First-principles data

The band of the skeletal bend at C bonded to Co, Ir and O (mixed with the symmetric Co-C stretch of CH bonded to two C and Co; skeletal bend at Ir bonded to C, Co and 9 Ir; the 3rd highest in wavenumber of 3 such; one mode per cell) at the reacting site after the step CoCp(CO)2 → Co(C5H5)(CO)* + CO* on bare Ir(111) (1.0 nm² cell) was studied in r²SCAN+rVV10 (remark: not checked against measurements; the product may have lower forms), where its out-of-plane IR intensity per cell equals 0.0 km/mol. Within PBEsol ΔSCF on r²SCAN geometries, an O atom (bonded to 3 Hf at 2.03 to 2.27 Å and 1 La at 2.28 Å; bonded to the added La; 3.4 Å into the amorphous HfO2 from the electrode's outer plane) at La on Hf's site (2.7 Å into the amorphous HfO2 from the electrode's outer plane) in a stack of non-crystalline HfO2 confined between the (001) faces of two Ti3AlC electrodes (remark: atoms' shifts narrowly missed their lab check; one small model of the interface; the stack's own moments are left out; the shift's zero is unsure by a few tenths of an eV) is found to have an O 1s core-level shift (CLS) referenced to the average binding energy 3 to 5.5 Å from the metal in amorphous HfO2 with the defect absent of -0.22 eV, an initial-state part of the O 1s XPS chemical shift, measured from the mean line position 3–5.5 Å away from the metal in amorphous HfO2 with the defect absent of -0.07 eV and a screening part of the O 1s XPS chemical shift, measured from the mean line position 3–5.5 Å away from the metal in amorphous HfO2 with the defect absent of -0.15 eV. An In atom (with a share of the trapped electrons; neighbours O at 2.07, 2.26 and 2.28 Å; nearest metal In at 2.93 Å; 2.61 Å from the defect) at interstitial H (charge -1; as a hydroxyl; nearest metals In at 2.6 Å, In at 2.6 Å, In at 2.7 Å, Zn at 2.9 Å and In at 2.9 Å) in In-Zn-O in the amorphous phase (In:Zn at. ratio 5:1) was studied in HSE06 ΔSCF on r²SCAN geometries (remark: not checked against measurements; a learned potential made the glass; it may ionize in a larger cell; metals trap two of the electrons, and in HSE06 such forms are almost never as stable as charge +1; includes a lasting rearrangement of the glass; without the cell's charged background, about 0.2 eV higher per unit of positive charge), where its In 3d chemical shift in binding energy, referenced to the average of all In sites in the defect-free film equals -0.15 eV. monoclinic (P21/c) Hf0.5Zr0.5O2 with N on 3.12% of the anion sites and compensating vacancies on 1.56% of the O sites (clamped to the polar phase's (111) plane at 0% biaxial strain, in its own lowest orientation, one quasi-random Hf16Zr16O61N2 cell) was studied in DFT-r2SCAN (remark: not checked against measurements; the monoclinic phase is strongly distorted), where its relative energy (polar Pca2_1 film = 0) equals 21.5 meV per formula unit. Within PBEsol on HSE06 geometries, the Hf-F pair (Hf_Zr–F_O) in monoclinic zirconium dioxide [P21/c, no. 14] (charge 0, spin 1/2, on the O site with 3 Zr at a mean 2.09 Å, about C1 symmetry, nucleus: Zr with 7 O at 2.04 to 2.28 Å, 3.37 Å from the atom with the most spin) is found to have an integrated spin magnetization in the atom's Voronoi volume of 0.055 electrons. Within PBEsol on HSE06 geometries, Ga on Al's site next to interstitial Cu in α-Al2O3 [R-3c] (charge +2, spin 1/2, about C1 symmetry, nucleus: Cu with 6 O at 1.90 to 2.04 Å and 2 Al at 2.24 to 2.25 Å, part of the defect and with the most spin) (remark: not checked against measurements) is found to have a ⁶³Cu NQCC (eQV_zz/h) of -94.5 MHz. Within r²SCAN with semicore states, an O atom (bonded to 2 In and 2 Zn at 1.99 to 2.31 Å) in a-InGaZnO (In:Ga:Zn = 5:1:3) (quenched structure 6, no defects) (remark: such values missed their lab check; a learned potential made the glass; the sign means little, as η is near 1) is found to have a ¹⁷O C_Q of 2.64 MHz. Within LAK on r²SCAN geometries, a Zn atom (bonded to 3 O; to 4 O without the defect; 2.48 Å from the defect) at an O vacancy with one H 3.0 Å away (charge -1; as H on metal; the missing O was bonded to 2 Ga and 2 Zn; the metals nearest to the vacant site are Ga at 1.1 Å, Ga at 1.7 Å, Zn at 2.5 Å, Ga at 3.2 Å and Zn at 3.4 Å) in Ga-Zn-O in the amorphous phase (Ga:Zn at. ratio 2:1) (remark: such values missed their lab check; a learned potential made the glass; metals trap two of the electrons; includes a lasting rearrangement of the glass) is found to have a ⁶⁷Zn NMR quadrupolar coupling parameter C_Q of 43.6 MHz. Within RPBE//rev-vdW-DF2, the reaction NiCp2* → Ni(Cp)* + (Cp)* on Ni/Si-terminated NiSi(111) precovered with 2.6 H per nm² (slab area 1.54 × 10⁻¹⁴ cm² per cell) (remark: any barrier to entering the layer is left out; DFT didn't follow the whole path) is found to have a transition-state energy relative to the gas-phase reactant of 1.31 eV. Within DFT-r2SCAN, an O vacancy near the a-Al2O3/ZnO(11-20) interface (0.5 Å from interface 1 on the ZnO side) (remark: one site in one model; one charge is only metastable; the same calculation in HSE06 missed its lab check) is found to have a defect transition level (+2/+1) above EV of ZnO of 1.36 eV. gaseous Ag(PMe3) (name: (trimethylphosphine)silver) was studied in G0W0@ωB97X-D3(BJ)//ωB97X-D3(BJ) (remark: not checked against measurements), where its negative of the energy of occupied level 1 relative to vacuum, counted from the highest, degenerate levels grouped equals 5.1 eV, its negative of the energy of occupied level 2 relative to vacuum, counted from the highest, degenerate levels grouped equals 9.0 eV, its negative of the energy of occupied level 3 relative to vacuum, counted from the highest, degenerate levels grouped equals 9.3 eV, its negative of the energy of occupied level 4 relative to vacuum, counted from the highest, degenerate levels grouped equals 10.9 eV, its negative of the energy of occupied level 5 relative to vacuum, counted from the highest, degenerate levels grouped equals 11.6 eV and its negative of the energy of occupied level 6 relative to vacuum, counted from the highest, degenerate levels grouped equals 11.9 eV. Within DFT-HSE06, the vacancy-F pair (V_Hf–F_O) in HfSiO4 (hafnium silicate) [I41/amd, no. 141] (charge 0, spin 1/2, about C1 symmetry, nucleus: O with 1 Si at 1.63 Å and 2 Hf at 2.11 to 2.28 Å, 2.82 Å from the atom with the most spin) (remark: this charge is never the stable one) is found to have a ¹⁷O isotropic hyperfine coupling constant of -4.33 MHz, a ¹⁷O anisotropic HFCC A_aniso (A∥ = A_iso + 2A_aniso) of -4.13 MHz, an e²qQ/h for ¹⁷O of 3.07 MHz, an asymmetry of the EFG tensor of 0.86, an integrated spin magnetization in the atom's Voronoi volume of 0.021 electrons and a s contribution to the site's PAW-sphere spin magnetisation of 0.001 electrons. Within rev-vdW-DF2 on r²SCAN+rVV10 geometries, the reaction Ge-Se + H2S → Ge-SH + H-Se of one molecule with one Ge-Se bond in amorphous phase of GeSe2 (single 2.44 Å bond picked for low TS energy, attacked Ge 2-fold coordinated by Se, leaving Se 2-fold coordinated by Ge, bond angle at that Se 94°) (remark: not checked against measurements; a learned potential made the glass) is found to have a pre-reaction complex (PRC) formation energy from the free gas molecule and the empty glass host of -0.13 eV. Within HSE06 ΔSCF on HSE06+D3(BJ) geometries, a Si atom (bonded to 4 O at 1.55 to 1.66 Å; 1.6 Å from the defect's centre; 2.4 Å into the amorphous SiO2 from the interface) at an O dangling bond (backed by one Si) (charge -1; 1.5 Å into the amorphous SiO2 from the interface) in a stack of a-SiO2/1L-MoS2 heterostructure (remark: atoms' shifts narrowly missed their lab check; one small model of the interface; the frozen core made Si's shifts 12% too large in test molecules) is found to have an EB − ⟨EB⟩ for Si 2p (average taken inside the amorphous SiO2 without the defect) of -2.24 eV. Within r²SCAN on HSE06 geometries, a substitutional Os impurity at the Si site in low quartz (silica) (charge +2, spin 1, about C2 symmetry, nucleus: O with 1 Si at 1.72 Å and 1 Os at 1.77 Å, 1.77 Å from the atom with the most spin, mean of 2 alike) (remark: the ground state is unsure; in a test radical the isotropic part was over 25% off the all-electron value) is found to have a ¹⁷O isotropic hyperfine coupling constant of -15.5 MHz and a ¹⁷O anisotropic HFCC A_aniso (A∥ = A_iso + 2A_aniso) of 8.32 MHz. One impact of a neutral 25 eV Ar atom on fluorinated monoclinic HfO2(-111), with 18.3 F per nm², after adding 6.1 HF per nm² (incident along the normal, on a line that passes 1.12 Å from H 2.2 Å below the top and 0.58 Å from O 2.9 Å below the top, slab at 0 K) was studied in r²SCAN molecular dynamics (remark: not checked against measurements; one trajectory, not a mean), where its final count N_broken of broken slab bonds equals 0.00. An O atom (bonded to 1 In, 1 Ga and 2 Zn; 2.54 Å from the defect) at interstitial H (charge -1; as a hydroxyl; nearest metals Zn at 2.4 Å, In at 2.6 Å, In at 2.7 Å, Ga at 2.9 Å and Zn at 2.9 Å) in amorphous In-Ga-Zn oxide (In:Ga:Zn = 1:1:2) was studied in DFT-r2SCAN (remark: not checked against measurements; a learned potential made the glass; it may ionize in a larger cell; metals trap two of the electrons, and in HSE06 such forms are almost never as stable as charge +1; includes a lasting rearrangement of the glass; without the cell's charged background, about 0.2 eV higher per unit of positive charge; with the core hole its sign may differ), where its O 1s BE shift (initial state only) vs. mean O BE of the defect-free film equals 0.37 eV and its initial-state O 1s core-level binding energy shift relative to the same atom in the defect-free structure equals 0.13 eV. Within DFT-r2SCAN, interstitial H in non-crystalline In-Sn oxide of metal ratio In:Sn = 9:1 (remark: a learned potential made the glass; not checked against measurements; the RPA puts such levels lower in energy) is found to have a SD over sites of the (+1/-1) CTL (hydridic H only at q = -1) of 0.17 eV. Within DD-PBE0, Si self-diffusion along the Σ11 (113)[1-10] symmetric tilt grain boundary in diamond-cubic Si (Q = 0) (remark: not checked against measurements) is found to have a Q along [1-10] (formation + migration) of 2.71 eV and a Q along [33-2] (formation + migration) of 2.77 eV. Within DD-PBE0 on HSE06 geometries, Al on Si's site next to B on Si's site in β-Si3N4 [P63/m] (charge -1, spin 1/2, about Cs symmetry, nucleus: Al with 4 N at 1.82 to 1.90 Å, part of the defect, 1.9 Å from the atom with the most spin) is found to have an aluminum-27 nuclear quadrupole coupling eQV_zz/h of -5.38 MHz and an integrated spin magnetization in the atom's Voronoi volume of 0.000 electrons. The band of the S-H stretch of SH bonded to Ge (one mode per cell) at the reacting site after the step H2S(g) → SH* + H* (at two bonded surface atoms (bare Ge and bare Ge)) on Ge(110) covered with hydrogen except at the reacting site (computational cell 1.4 nm² in area) was studied in DFT-PBEsol (remark: not checked against measurements; the product may have lower forms), where its out-of-plane IR intensity per cell equals 1.4 km/mol. the reaction Ti(CH3CH(CH3)O)4* → Ti(CH3CH(CH3)O)3* + CH3CH(CH3)O* on Si-terminated C54-TiSi2(111) precovered with 7.7 CH3 per nm² (1.82 nm² cell) was studied in harmonic transition-state theory on optB88-vdW//rev-vdW-DF2 (remark: the same calculation in rev-vdW-DF2 missed its lab check on clean surfaces' barriers; the surface itself rearranges; an adsorbed state may be short-lived; the layer rearranges into a higher form than its reference, and a lower one may exist; a lower path, on which other bonds change too, may exist; may be too fast, as any rise to the separated fragments isn't counted), where its log₁₀ of the forward rate constant kf (s⁻¹) at 200 °C equals -20.6, its log₁₀ of the forward rate constant kf (s⁻¹) at 300 °C equals -15.4 and its log₁₀ of the forward rate constant kf (s⁻¹) at 400 °C equals -11.7. Within harmonic transition-state theory on rev-vdW-DF2, the reaction MoH2(EtCp)2* + H* → MoH(EtCp)2* + H2* on Mo(110) precovered with 9.1 H per nm² (1.75 nm² cell) (remark: this method missed its lab check on clean surfaces' barriers; an adsorbate's ring lies on the surface, and has nearly left its metal; the barrier may be too high, as the path starts above the reactants' lowest state; may be too fast, as any rise to the separated fragments isn't counted) is found to have a log10 of the forward rate constant in site⁻¹ s⁻¹ at 200 °C and unit coverages of -12.7, a log10 of the forward rate constant in site⁻¹ s⁻¹ at 300 °C and unit coverages of -8.1 and a log10 of the forward rate constant in site⁻¹ s⁻¹ at 400 °C and unit coverages of -4.9. the transition state of the gas-phase protolysis Zr(N(CH3)2)4 + N2H4 → Zr(N(CH3)2)3(NH2NH) + HN(CH3)2 (on the singlet surface) was studied in ωB97X-D3(BJ), where its length of the breaking Zr–N bond equals 2.29 angstrom, its Mayer bond order of the breaking Zr–N bond equals 0.51, its length of the breaking H–N bond equals 1.22 angstrom, its Mayer bond order of the breaking H–N bond equals 0.54, its length of the forming Zr–N bond equals 2.36 angstrom and its Mayer bond order between the bond-forming Zr and N atoms equals 0.67.